Calculated properties

ZrHgS<sub>2</sub> (space group R-3m)
functional: r2SCAN meta-GGA
volume: 26 Å³/atom

ordered Cd<sub>0.5</sub>Hg<sub>0.5</sub>O (space group R-3m)
functional: DFT-LDA
formation energy: -0.9 eV/atom